First-principles data

Task: estimate the rev-vdW-DF2 result for Ir(CH2CHCH2)(CO)_ads on iridium (111) (remark: this method missed its lab check).
Answer: energy of formation from Ir(s), CH4(g), H2O(g) and H2(g) 3.61 eV